Calculated properties

With scalar-relativistic r²SCAN, we obtain for a single gas-phase pair of neutral Co and Au atoms (lowest electronic state found, positive if the Au end is positive) a net electric dipole at a pair distance of 0.35 Å of 1.57 D, a net electric dipole at a pair distance of 0.4 Å of 2.70 D, a net electric dipole at a pair distance of 0.45 Å of 3.07 D, a net electric dipole at a pair distance of 0.5 Å of 2.50 D, a net electric dipole at a pair distance of 0.6 Å of 0.15 D and a net electric dipole at a pair distance of 0.7 Å of 0.61 D.

Calculations on gaseous Ag(C9H27Si4)(C11H20N2) (C9H27Si4 has SMILES C[Si](C)(C)[Si-]([Si](C)(C)C)[Si](C)(C)C, C11H20N2 has SMILES CC(C)(C)n1[c-][n+](C(C)(C)C)cc1) (from the crystal with space group P21/c, 4 formula units per primitive cell) with rev-vdW-DF2 yield a molecular dipole moment of 9.75 D, an average Ag–C bond length of 2.149 Å and an average Ag–Si bond length of 2.397 Å.